Relaxed structures from a DFT study of these cases:
- a 2-atom Fe cluster on bare β-Si3N4(0001)
- a single Fe adatom on bare β-Si3N4(0001)
- a 3-atom Fe cluster on bare β-Si3N4(0001)
- a 4-atom Fe cluster on bare β-Si3N4(0001)
- a 5-atom Fe cluster on bare β-Si3N4(0001)
- a 6-atom Fe cluster on bare β-Si3N4(0001)

They can include metastable forms and reference structures, such as a clean host or a free molecule. Learned potentials proposed many of the starting structures, and made any amorphous part.

A slab (FeH18N60Si45, net moment 2 μB), relaxed in r2SCAN+rVV10 with the first 60 atoms held:
124
Lattice="13.1581 0 0 -6.5791 11.3953 0 0 0 25.8" pbc="T T F"
H 10.907 0.976 2
H 6.859 1.36 2
H 1.971 1.461 2
H 4.328 4.775 2
H 0.28 5.159 2
H 8.55 5.26 2
H -2.251 8.573 2
H 6.859 8.957 2
H 1.971 9.058 2
H 4.547 1.866 2.36
H -0.658 2.726 2.36
H 9.269 3.005 2.36
H -2.032 5.664 2.36
H 5.922 6.525 2.36
H 2.69 6.803 2.36
H 4.547 9.463 2.36
H -0.657 10.323 2.36
H -3.889 10.601 2.36
N 8.772 0 3.197
Si 10.487 0.212 3.197
Si 7.731 1.379 3.197
Si 1.52 2.207 3.197
N -0.204 2.392 3.197
N 4.609 2.426 3.197
N 8.752 2.779 3.197
N 2.193 3.798 3.197
Si 3.908 4.011 3.197
Si 1.152 5.177 3.197
Si 8.099 6.006 3.197
N -1.97 6.225 3.197
N 6.376 6.19 3.197
N 2.173 6.577 3.197
N -4.386 7.597 3.197
Si -2.672 7.809 3.197
Si 7.731 8.975 3.197
Si 1.52 9.804 3.197
N -0.204 9.989 3.197
N 4.609 10.023 3.197
N -4.406 10.375 3.197
N 4.386 0 4.649
N 10.985 1.02 4.649
N 1.97 1.372 4.649
N 6.782 1.406 4.649
Si 5.059 1.591 4.649
Si -1.152 2.42 4.649
Si 9.251 3.586 4.649
N -2.193 3.798 4.649
N 4.406 4.818 4.649
N 0.203 5.205 4.649
N 8.549 5.171 4.649
Si -1.52 5.39 4.649
Si 5.427 6.218 4.649
Si 2.672 7.384 4.649
N 4.386 7.597 4.649
N -2.173 8.617 4.649
N 1.97 8.969 4.649
N 6.782 9.003 4.649
Si 5.059 9.188 4.649
Si -1.152 10.017 4.649
Si -3.908 11.183 4.649
Si 3.893 3.983 6.048
Si 10.494 0.182 6.071
Si 7.75 1.383 6.089
Si 1.483 2.204 6.072
N -0.237 2.342 6.121
N 4.641 2.425 6.116
N 8.748 2.8 6.101
N 2.171 3.795 6.103
Si 1.16 5.212 6.075
Si 8.084 6.015 6.086
N -1.914 6.219 6.117
N 6.352 6.154 6.111
N 2.156 6.626 6.119
N -4.376 7.607 6.103
Si -2.65 7.787 6.079
Si 7.75 8.996 6.072
Si 1.481 9.794 6.08
N -0.245 9.947 6.124
N 4.66 10.013 6.117
N -4.428 10.428 6.12
N 2.195 11.375 6.107
N 10.871 1.041 7.547
N 6.814 1.276 7.523
N 4.23 4.877 7.489
N 8.647 5.251 7.511
N 6.812 8.875 7.542
N 2.048 1.459 7.56
Si 5.122 1.595 7.619
Si -1.184 2.393 7.637
Si 9.25 3.622 7.582
N 10.965 3.787 7.608
N 0.231 5.119 7.554
Si -1.51 5.378 7.643
Si 5.402 6.174 7.602
Si 2.681 7.405 7.648
N 4.406 7.585 7.63
N -2.278 8.638 7.563
N 2.026 9.029 7.558
Si 5.089 9.175 7.638
Si -3.916 11.203 7.649
N 4.377 0.033 7.652
Si -1.178 10.013 7.659
Si 1.31 2.35 8.793
Si 3.852 3.835 8.75
Si 1.368 5.259 8.797
Si -2.759 7.558 8.794
Si -5.201 9.023 8.78
Si 1.345 9.972 8.801
Si 3.85 11.359 8.779
Si 7.734 1.438 9.002
N -0.264 2.363 9.048
N 4.909 2.628 8.998
N 8.553 2.896 8.952
N 6.332 5.793 8.97
Si 8.008 5.924 8.992
N -1.942 6.202 9.04
N -0.236 9.975 9.047
N 4.668 10.007 9.032
N -4.433 10.406 9.032
N 2.202 6.598 9.052
N 8.781 0.008 9.259
N 2.198 3.778 9.256
N 8.722 7.555 9.257
Fe 6.843 3.804 9.357

A slab (FeH18N60Si45, net moment 2 μB), relaxed in PBEsol with the first 60 atoms held:
124
Lattice="13.1581 0 0 -6.5791 11.3953 0 0 0 25.8" pbc="T T F"
H 10.907 0.976 2
H 6.859 1.36 2
H 1.971 1.461 2
H 4.328 4.775 2
H 0.28 5.159 2
H 8.55 5.26 2
H -2.251 8.573 2
H 6.859 8.957 2
H 1.971 9.058 2
H 4.547 1.866 2.36
H -0.658 2.726 2.36
H 9.269 3.005 2.36
H -2.032 5.664 2.36
H 5.922 6.525 2.36
H 2.69 6.803 2.36
H 4.547 9.463 2.36
H -0.657 10.323 2.36
H -3.889 10.601 2.36
N 8.772 0 3.197
Si 10.487 0.212 3.197
Si 7.731 1.379 3.197
Si 1.52 2.207 3.197
N -0.204 2.392 3.197
N 4.609 2.426 3.197
N 8.752 2.779 3.197
N 2.193 3.798 3.197
Si 3.908 4.011 3.197
Si 1.152 5.177 3.197
Si 8.099 6.006 3.197
N -1.97 6.225 3.197
N 6.376 6.19 3.197
N 2.173 6.577 3.197
N -4.386 7.597 3.197
Si -2.672 7.809 3.197
Si 7.731 8.975 3.197
Si 1.52 9.804 3.197
N -0.204 9.989 3.197
N 4.609 10.023 3.197
N -4.406 10.375 3.197
N 4.386 0 4.649
N 10.985 1.02 4.649
N 1.97 1.372 4.649
N 6.782 1.406 4.649
Si 5.059 1.591 4.649
Si -1.152 2.42 4.649
Si 9.251 3.586 4.649
N -2.193 3.798 4.649
N 4.406 4.818 4.649
N 0.203 5.205 4.649
N 8.549 5.171 4.649
Si -1.52 5.39 4.649
Si 5.427 6.218 4.649
Si 2.672 7.384 4.649
N 4.386 7.597 4.649
N -2.173 8.617 4.649
N 1.97 8.969 4.649
N 6.782 9.003 4.649
Si 5.059 9.188 4.649
Si -1.152 10.017 4.649
Si -3.908 11.183 4.649
Si 10.496 0.187 6.08
Si 7.749 1.377 6.092
Si 1.487 2.197 6.082
N -0.235 2.334 6.126
N 4.639 2.425 6.122
N 8.75 2.795 6.104
N 2.166 3.792 6.112
Si 3.886 3.984 6.053
Si 1.157 5.212 6.084
Si 8.089 6.02 6.09
N -1.906 6.224 6.124
N 6.354 6.154 6.116
N 2.151 6.631 6.128
N -4.376 7.613 6.114
Si -2.648 7.793 6.089
Si 7.742 8.998 6.081
Si 1.482 9.788 6.091
N -0.249 9.94 6.134
N 4.662 10.015 6.123
N -4.433 10.43 6.126
N 2.197 11.371 6.121
N 6.809 1.259 7.525
N 4.212 4.892 7.487
N 8.67 5.258 7.51
N 10.866 1.058 7.557
N 2.063 1.451 7.572
Si 5.117 1.599 7.625
Si -1.168 2.4 7.647
Si 9.262 3.626 7.575
N -2.183 3.791 7.612
N 0.235 5.115 7.569
Si 5.403 6.17 7.605
N 4.406 7.584 7.648
N -2.287 8.638 7.582
N 6.796 8.866 7.552
N 2.028 9.033 7.578
N 4.376 0.031 7.668
Si -1.509 5.387 7.657
Si 2.677 7.399 7.667
Si 5.072 9.184 7.65
Si -1.176 10.012 7.677
Si -3.917 11.183 7.662
Si 1.329 2.36 8.802
Si 3.892 3.859 8.779
Si 1.387 5.248 8.811
Si -2.786 7.538 8.804
Si 7.955 8.988 8.789
Si 1.339 9.995 8.815
Si 3.824 11.378 8.79
Si 7.708 1.48 9.005
N 4.97 2.647 9.012
N 8.556 2.925 8.96
N 6.31 5.719 8.978
Si 7.991 5.855 9.005
N -0.253 2.379 9.071
N -1.943 6.192 9.072
N 2.214 6.599 9.087
N -0.247 9.986 9.083
N 4.632 10.01 9.054
N -4.424 10.374 9.054
N 8.754 0.049 9.302
N 2.229 3.775 9.292
N 8.694 7.508 9.291
Fe 6.845 3.751 9.377

A slab (FeH18N60Si45, net moment 2 μB), relaxed in rev-vdW-DF2 with the first 60 atoms held:
124
Lattice="13.1581 0 0 -6.5791 11.3953 0 0 0 25.8" pbc="T T F"
H 10.907 0.976 2
H 6.859 1.36 2
H 1.971 1.461 2
H 4.328 4.775 2
H 0.28 5.159 2
H 8.55 5.26 2
H -2.251 8.573 2
H 6.859 8.957 2
H 1.971 9.058 2
H 4.547 1.866 2.36
H -0.658 2.726 2.36
H 9.269 3.005 2.36
H -2.032 5.664 2.36
H 5.922 6.525 2.36
H 2.69 6.803 2.36
H 4.547 9.463 2.36
H -0.657 10.323 2.36
H -3.889 10.601 2.36
N 8.772 0 3.197
Si 10.487 0.212 3.197
Si 7.731 1.379 3.197
Si 1.52 2.207 3.197
N -0.204 2.392 3.197
N 4.609 2.426 3.197
N 8.752 2.779 3.197
N 2.193 3.798 3.197
Si 3.908 4.011 3.197
Si 1.152 5.177 3.197
Si 8.099 6.006 3.197
N -1.97 6.225 3.197
N 6.376 6.19 3.197
N 2.173 6.577 3.197
N -4.386 7.597 3.197
Si -2.672 7.809 3.197
Si 7.731 8.975 3.197
Si 1.52 9.804 3.197
N -0.204 9.989 3.197
N 4.609 10.023 3.197
N -4.406 10.375 3.197
N 4.386 0 4.649
N 10.985 1.02 4.649
N 1.97 1.372 4.649
N 6.782 1.406 4.649
Si 5.059 1.591 4.649
Si -1.152 2.42 4.649
Si 9.251 3.586 4.649
N -2.193 3.798 4.649
N 4.406 4.818 4.649
N 0.203 5.205 4.649
N 8.549 5.171 4.649
Si -1.52 5.39 4.649
Si 5.427 6.218 4.649
Si 2.672 7.384 4.649
N 4.386 7.597 4.649
N -2.173 8.617 4.649
N 1.97 8.969 4.649
N 6.782 9.003 4.649
Si 5.059 9.188 4.649
Si -1.152 10.017 4.649
Si -3.908 11.183 4.649
Si 10.496 0.186 6.086
Si 7.747 1.381 6.1
Si 1.486 2.198 6.088
N -0.238 2.335 6.132
N 4.643 2.424 6.128
N 8.749 2.8 6.111
N 2.169 3.792 6.112
Si 3.891 3.985 6.062
Si 1.157 5.212 6.09
Si 8.087 6.015 6.098
N -1.907 6.222 6.129
N 6.351 6.152 6.122
N 2.153 6.631 6.133
N -4.377 7.61 6.114
Si -2.648 7.792 6.094
Si 7.743 8.998 6.087
Si 1.482 9.789 6.096
N -0.249 9.941 6.139
N 4.663 10.013 6.129
N -4.431 10.431 6.132
N 2.195 11.373 6.12
N 6.814 1.267 7.544
N 4.219 4.883 7.506
N 8.661 5.258 7.528
N 10.867 1.049 7.569
N 2.054 1.456 7.585
Si 5.119 1.599 7.638
Si 9.259 3.627 7.59
N -2.184 3.791 7.619
N 0.237 5.12 7.578
Si 5.403 6.169 7.62
N -2.284 8.634 7.591
N 6.805 8.87 7.565
N 2.024 9.033 7.587
N 4.376 0.03 7.673
Si -1.173 2.395 7.657
Si -1.505 5.387 7.666
Si 2.676 7.402 7.674
N 4.406 7.585 7.653
Si 5.08 9.182 7.661
Si -1.177 10.009 7.685
Si -3.92 11.192 7.672
Si 1.324 2.342 8.839
Si 3.881 3.858 8.806
Si 1.365 5.257 8.846
Si -2.764 7.554 8.839
Si 7.943 9.005 8.825
Si 1.343 9.974 8.849
Si 3.842 11.38 8.825
Si 7.718 1.472 9.032
N 4.94 2.632 9.034
N 8.574 2.913 8.982
N 6.315 5.753 9.001
Si 7.997 5.873 9.031
N -0.263 2.376 9.089
N -1.94 6.19 9.086
N 2.216 6.6 9.099
N -0.249 9.982 9.096
N 4.644 10.004 9.072
N -4.423 10.389 9.072
N 8.762 0.035 9.316
N 2.213 3.777 9.309
N 8.706 7.525 9.306
Fe 6.855 3.763 9.427

A slab (Fe2H18N60Si45, net moment 6 μB), relaxed in r2SCAN+rVV10 with the first 60 atoms held:
125
Lattice="13.1581 0 0 -6.5791 11.3953 0 0 0 25.8" pbc="T T F"
H 10.907 0.976 2
H 6.859 1.36 2
H 1.971 1.461 2
H 4.328 4.775 2
H 0.28 5.159 2
H 8.55 5.26 2
H -2.251 8.573 2
H 6.859 8.957 2
H 1.971 9.058 2
H 4.547 1.866 2.36
H -0.658 2.726 2.36
H 9.269 3.005 2.36
H -2.032 5.664 2.36
H 5.922 6.525 2.36
H 2.69 6.803 2.36
H 4.547 9.463 2.36
H -0.657 10.323 2.36
H -3.889 10.601 2.36
N 8.772 0 3.197
Si 10.487 0.212 3.197
Si 7.731 1.379 3.197
Si 1.52 2.207 3.197
N -0.204 2.392 3.197
N 4.609 2.426 3.197
N 8.752 2.779 3.197
N 2.193 3.798 3.197
Si 3.908 4.011 3.197
Si 1.152 5.177 3.197
Si 8.099 6.006 3.197
N -1.97 6.225 3.197
N 6.376 6.19 3.197
N 2.173 6.577 3.197
N -4.386 7.597 3.197
Si -2.672 7.809 3.197
Si 7.731 8.975 3.197
Si 1.52 9.804 3.197
N -0.204 9.989 3.197
N 4.609 10.023 3.197
N -4.406 10.375 3.197
N 4.386 0 4.649
N 10.985 1.02 4.649
N 1.97 1.372 4.649
N 6.782 1.406 4.649
Si 5.059 1.591 4.649
Si -1.152 2.42 4.649
Si 9.251 3.586 4.649
N -2.193 3.798 4.649
N 4.406 4.818 4.649
N 0.203 5.205 4.649
N 8.549 5.171 4.649
Si -1.52 5.39 4.649
Si 5.427 6.218 4.649
Si 2.672 7.384 4.649
N 4.386 7.597 4.649
N -2.173 8.617 4.649
N 1.97 8.969 4.649
N 6.782 9.003 4.649
Si 5.059 9.188 4.649
Si -1.152 10.017 4.649
Si -3.908 11.183 4.649
N 8.778 0.02 6.1
Si 10.506 0.181 6.07
Si 7.739 1.403 6.072
Si 1.493 2.204 6.078
N -0.23 2.347 6.111
N 4.654 2.419 6.118
N 8.712 2.827 6.108
N 2.184 3.794 6.124
Si 3.911 3.989 6.075
Si 1.155 5.203 6.109
Si 8.068 6.013 6.067
N -1.968 6.21 6.093
N 6.346 6.154 6.112
N 2.166 6.611 6.112
N 8.762 7.608 6.119
Si -2.671 7.789 6.09
Si 7.745 9.017 6.078
Si 1.505 9.825 6.067
N -0.224 9.959 6.118
N 4.669 10.016 6.116
N -4.409 10.428 6.127
N 10.914 1.014 7.546
N 10.939 3.749 7.541
N 4.288 4.862 7.541
N 0.192 5.163 7.543
N 8.608 5.243 7.532
Si -1.532 5.306 7.523
N 2.12 9.083 7.476
N 6.814 1.301 7.561
N 2.018 1.452 7.57
Si 5.078 1.589 7.648
Si -1.169 2.387 7.624
Si 9.223 3.607 7.621
Si 5.415 6.196 7.636
Si 2.69 7.44 7.58
N 4.401 7.59 7.614
N -2.214 8.581 7.567
N 6.82 8.938 7.556
Si 5.087 9.177 7.643
Si -1.153 9.972 7.631
N -2.165 11.379 7.642
Si -3.897 11.219 7.661
Si 7.981 1.461 8.777
Si 1.335 2.439 8.79
Si 3.803 3.803 8.773
Si 7.928 6.173 8.775
Si -5.191 9.054 8.8
Si 3.886 11.374 8.802
N -2.134 6.081 8.943
Si 1.525 9.829 8.913
N -0.253 2.409 9.033
N 4.606 2.436 9.019
N 8.751 2.839 9.038
N 6.349 6.163 9.033
N 1.949 6.79 8.973
Si -2.63 7.685 8.977
N -0.149 9.719 8.998
Si 1.056 5.351 9.087
N 4.641 9.986 9.055
N -4.373 10.406 9.053
N 8.791 0.016 9.259
N 2.154 3.89 9.256
N -4.38 7.598 9.271
Fe 0.494 7.916 9.65
Fe -0.912 6.016 10.327

A slab (Fe2H18N60Si45, net moment 6 μB), relaxed in r2SCAN+rVV10 with the first 60 atoms held:
125
Lattice="13.1581 0 0 -6.5791 11.3953 0 0 0 25.8" pbc="T T F"
H 10.907 0.976 2
H 6.859 1.36 2
H 1.971 1.461 2
H 4.328 4.775 2
H 0.28 5.159 2
H 8.55 5.26 2
H -2.251 8.573 2
H 6.859 8.957 2
H 1.971 9.058 2
H 4.547 1.866 2.36
H -0.658 2.726 2.36
H 9.269 3.005 2.36
H -2.032 5.664 2.36
H 5.922 6.525 2.36
H 2.69 6.803 2.36
H 4.547 9.463 2.36
H -0.657 10.323 2.36
H -3.889 10.601 2.36
N 8.772 0 3.197
Si 10.487 0.212 3.197
Si 7.731 1.379 3.197
Si 1.52 2.207 3.197
N -0.204 2.392 3.197
N 4.609 2.426 3.197
N 8.752 2.779 3.197
N 2.193 3.798 3.197
Si 3.908 4.011 3.197
Si 1.152 5.177 3.197
Si 8.099 6.006 3.197
N -1.97 6.225 3.197
N 6.376 6.19 3.197
N 2.173 6.577 3.197
N -4.386 7.597 3.197
Si -2.672 7.809 3.197
Si 7.731 8.975 3.197
Si 1.52 9.804 3.197
N -0.204 9.989 3.197
N 4.609 10.023 3.197
N -4.406 10.375 3.197
N 4.386 0 4.649
N 10.985 1.02 4.649
N 1.97 1.372 4.649
N 6.782 1.406 4.649
Si 5.059 1.591 4.649
Si -1.152 2.42 4.649
Si 9.251 3.586 4.649
N -2.193 3.798 4.649
N 4.406 4.818 4.649
N 0.203 5.205 4.649
N 8.549 5.171 4.649
Si -1.52 5.39 4.649
Si 5.427 6.218 4.649
Si 2.672 7.384 4.649
N 4.386 7.597 4.649
N -2.173 8.617 4.649
N 1.97 8.969 4.649
N 6.782 9.003 4.649
Si 5.059 9.188 4.649
Si -1.152 10.017 4.649
Si -3.908 11.183 4.649
N 8.773 0.01 6.124
Si 10.508 0.197 6.11
Si 7.741 1.404 6.079
Si 1.501 2.216 6.09
N -0.218 2.399 6.092
N 4.656 2.402 6.128
N 8.727 2.824 6.111
N 2.208 3.8 6.122
Si 3.936 3.978 6.079
Si 1.174 5.2 6.067
Si 8.062 6.005 6.07
N 6.339 6.143 6.116
N -1.908 6.236 6.108
N 2.157 6.62 6.112
N -4.372 7.582 6.1
Si -2.655 7.79 6.072
Si 7.756 8.977 6.068
Si 1.499 9.812 6.075
N -0.232 9.954 6.118
N 4.643 10.013 6.111
N -4.422 10.408 6.118
N 10.954 1.052 7.544
Si -1.219 2.473 7.523
N 10.935 3.846 7.54
N 0.237 5.118 7.532
N 8.579 5.235 7.547
N 6.806 8.816 7.477
N 2.066 9.05 7.542
N 6.828 1.324 7.57
N 1.96 1.425 7.568
Si 9.23 3.617 7.624
N 4.33 4.818 7.557
Si -1.487 5.403 7.621
Si 5.404 6.2 7.644
Si 2.658 7.406 7.637
N 4.373 7.587 7.614
N -2.279 8.642 7.561
Si 5.098 9.144 7.58
Si -1.163 10.002 7.648
Si -3.946 11.205 7.631
N -2.221 11.378 7.642
Si 5.086 1.564 7.662
Si 8.023 1.423 8.791
Si 3.858 3.766 8.802
Si 1.381 5.241 8.777
Si 7.908 6.141 8.804
Si -2.724 7.552 8.779
Si 1.393 10 8.775
N -0.246 2.612 8.943
Si 7.75 8.957 8.915
Si 1.389 2.234 8.976
N 8.791 2.814 9.034
N -1.915 6.196 9.039
N 2.163 6.614 9.034
N -0.193 9.989 9.02
N 4.905 10.112 8.972
N -4.666 10.462 8.998
Si 10.688 0.211 9.091
N 4.62 2.382 9.054
N 6.328 6.182 9.055
N 2.192 3.792 9.272
N 8.777 7.571 9.261
N 2.292 11.385 9.258
Fe 6.608 10.813 9.644
Fe -0.891 1.568 10.326

A slab (Fe2H18N60Si45, net moment 6 μB), relaxed in PBEsol with the first 60 atoms held:
125
Lattice="13.1581 0 0 -6.5791 11.3953 0 0 0 25.8" pbc="T T F"
H 10.907 0.976 2
H 6.859 1.36 2
H 1.971 1.461 2
H 4.328 4.775 2
H 0.28 5.159 2
H 8.55 5.26 2
H -2.251 8.573 2
H 6.859 8.957 2
H 1.971 9.058 2
H 4.547 1.866 2.36
H -0.658 2.726 2.36
H 9.269 3.005 2.36
H -2.032 5.664 2.36
H 5.922 6.525 2.36
H 2.69 6.803 2.36
H 4.547 9.463 2.36
H -0.657 10.323 2.36
H -3.889 10.601 2.36
N 8.772 0 3.197
Si 10.487 0.212 3.197
Si 7.731 1.379 3.197
Si 1.52 2.207 3.197
N -0.204 2.392 3.197
N 4.609 2.426 3.197
N 8.752 2.779 3.197
N 2.193 3.798 3.197
Si 3.908 4.011 3.197
Si 1.152 5.177 3.197
Si 8.099 6.006 3.197
N -1.97 6.225 3.197
N 6.376 6.19 3.197
N 2.173 6.577 3.197
N -4.386 7.597 3.197
Si -2.672 7.809 3.197
Si 7.731 8.975 3.197
Si 1.52 9.804 3.197
N -0.204 9.989 3.197
N 4.609 10.023 3.197
N -4.406 10.375 3.197
N 4.386 0 4.649
N 10.985 1.02 4.649
N 1.97 1.372 4.649
N 6.782 1.406 4.649
Si 5.059 1.591 4.649
Si -1.152 2.42 4.649
Si 9.251 3.586 4.649
N -2.193 3.798 4.649
N 4.406 4.818 4.649
N 0.203 5.205 4.649
N 8.549 5.171 4.649
Si -1.52 5.39 4.649
Si 5.427 6.218 4.649
Si 2.672 7.384 4.649
N 4.386 7.597 4.649
N -2.173 8.617 4.649
N 1.97 8.969 4.649
N 6.782 9.003 4.649
Si 5.059 9.188 4.649
Si -1.152 10.017 4.649
Si -3.908 11.183 4.649
N 8.77 0.008 6.138
Si 10.503 0.204 6.114
Si 7.735 1.403 6.088
Si 1.506 2.21 6.107
N -0.215 2.403 6.098
N 4.659 2.403 6.135
N 8.723 2.825 6.116
N 2.213 3.797 6.137
Si 3.941 3.983 6.089
Si 1.171 5.191 6.075
Si 8.063 6.003 6.079
N 6.338 6.141 6.125
N -1.903 6.241 6.114
N 2.152 6.619 6.119
N -4.371 7.581 6.116
Si -2.653 7.798 6.083
Si 7.753 8.974 6.077
Si 1.503 9.806 6.084
N -0.23 9.949 6.123
N 4.643 10.017 6.114
N -4.42 10.402 6.117
N 10.941 1.076 7.539
Si -1.222 2.486 7.526
N 10.928 3.855 7.545
N 0.226 5.089 7.539
N 6.8 8.804 7.494
N 6.823 1.324 7.582
N 1.952 1.409 7.586
Si 9.225 3.608 7.635
N 4.333 4.821 7.575
N 8.584 5.233 7.556
Si -1.493 5.411 7.63
N 4.368 7.586 7.637
N -2.276 8.653 7.574
N 2.083 9.048 7.554
Si 5.086 9.146 7.582
Si -3.936 11.193 7.628
N -2.214 11.377 7.647
Si 5.08 1.569 7.673
Si 5.413 6.204 7.661
Si 2.65 7.39 7.652
Si -1.145 10.009 7.659
Si 8.027 1.425 8.806
Si 3.833 3.755 8.812
Si 1.377 5.216 8.788
Si 7.919 6.135 8.825
Si -2.717 7.551 8.792
Si 1.413 10.021 8.782
Si 1.391 2.171 9.048
N -0.272 2.595 8.975
Si 7.743 8.924 8.958
N -0.18 10.006 9.042
N 4.91 10.156 8.959
N -4.661 10.442 8.991
Si 10.717 0.281 9.11
N 4.606 2.369 9.081
N 8.788 2.826 9.063
N -1.901 6.193 9.067
N 6.332 6.211 9.087
N 2.158 6.599 9.056
N 8.894 0.006 9.295
N 2.172 3.769 9.303
N 8.79 7.56 9.315
Fe 6.621 10.838 9.409
Fe -0.606 1.423 10.283

A slab (Fe2H18N60Si45, net moment 6 μB), relaxed in rev-vdW-DF2 with the first 60 atoms held:
125
Lattice="13.1581 0 0 -6.5791 11.3953 0 0 0 25.8" pbc="T T F"
H 10.907 0.976 2
H 6.859 1.36 2
H 1.971 1.461 2
H 4.328 4.775 2
H 0.28 5.159 2
H 8.55 5.26 2
H -2.251 8.573 2
H 6.859 8.957 2
H 1.971 9.058 2
H 4.547 1.866 2.36
H -0.658 2.726 2.36
H 9.269 3.005 2.36
H -2.032 5.664 2.36
H 5.922 6.525 2.36
H 2.69 6.803 2.36
H 4.547 9.463 2.36
H -0.657 10.323 2.36
H -3.889 10.601 2.36
N 8.772 0 3.197
Si 10.487 0.212 3.197
Si 7.731 1.379 3.197
Si 1.52 2.207 3.197
N -0.204 2.392 3.197
N 4.609 2.426 3.197
N 8.752 2.779 3.197
N 2.193 3.798 3.197
Si 3.908 4.011 3.197
Si 1.152 5.177 3.197
Si 8.099 6.006 3.197
N -1.97 6.225 3.197
N 6.376 6.19 3.197
N 2.173 6.577 3.197
N -4.386 7.597 3.197
Si -2.672 7.809 3.197
Si 7.731 8.975 3.197
Si 1.52 9.804 3.197
N -0.204 9.989 3.197
N 4.609 10.023 3.197
N -4.406 10.375 3.197
N 4.386 0 4.649
N 10.985 1.02 4.649
N 1.97 1.372 4.649
N 6.782 1.406 4.649
Si 5.059 1.591 4.649
Si -1.152 2.42 4.649
Si 9.251 3.586 4.649
N -2.193 3.798 4.649
N 4.406 4.818 4.649
N 0.203 5.205 4.649
N 8.549 5.171 4.649
Si -1.52 5.39 4.649
Si 5.427 6.218 4.649
Si 2.672 7.384 4.649
N 4.386 7.597 4.649
N -2.173 8.617 4.649
N 1.97 8.969 4.649
N 6.782 9.003 4.649
Si 5.059 9.188 4.649
Si -1.152 10.017 4.649
Si -3.908 11.183 4.649
N 8.774 0.009 6.139
Si 10.51 0.203 6.127
Si 7.737 1.403 6.093
Si 1.504 2.213 6.104
N -0.219 2.4 6.105
N 4.659 2.401 6.14
N 8.724 2.827 6.123
N 2.209 3.8 6.137
Si 3.94 3.982 6.094
Si 1.169 5.198 6.081
Si 8.063 6.002 6.085
N 6.336 6.14 6.129
N -1.904 6.238 6.12
N 2.156 6.622 6.125
N -4.371 7.581 6.112
Si -2.654 7.795 6.087
Si 7.752 8.975 6.082
Si 1.503 9.807 6.09
N -0.233 9.951 6.13
N 4.646 10.014 6.123
N -4.423 10.408 6.127
Si -1.221 2.477 7.543
N 6.807 8.806 7.501
N 10.953 1.056 7.572
N 6.827 1.322 7.592
N 1.959 1.421 7.59
Si 9.222 3.613 7.646
N 10.929 3.851 7.553
N 4.332 4.817 7.583
N 0.233 5.111 7.553
N 8.576 5.236 7.571
Si -1.492 5.41 7.642
N 4.371 7.587 7.64
N -2.283 8.646 7.583
N 2.07 9.048 7.567
Si 5.097 9.149 7.598
Si -3.944 11.197 7.647
Si 5.085 1.568 7.683
Si 5.411 6.201 7.669
Si 2.653 7.397 7.661
Si -1.156 10.001 7.669
N -2.218 11.379 7.657
Si 8.014 1.422 8.837
Si 3.862 3.77 8.849
Si 1.364 5.231 8.825
Si -2.719 7.563 8.825
Si 1.397 9.993 8.819
Si 7.914 6.131 8.855
Si 1.383 2.213 9.014
N -0.254 2.637 8.983
Si 7.728 8.954 8.97
N 4.929 10.131 8.997
N -4.661 10.463 9.027
N 4.616 2.368 9.098
N 8.795 2.818 9.076
N -1.915 6.19 9.08
N 6.322 6.197 9.102
N 2.17 6.605 9.075
N -0.2 9.991 9.063
Si 10.704 0.241 9.15
N 2.187 3.778 9.324
N 8.778 7.573 9.318
N 2.296 11.384 9.309
Fe 6.621 10.838 9.636
Fe -0.793 1.534 10.345
